Calculated properties

- Zr(NMe2)4 adsorbed on clean Pt(111), coverage 0.94 × 10¹⁴ cm⁻², molecular state: vdW-DF2 shortest bond from adsorbate Zr to surface Pt 2.93 Å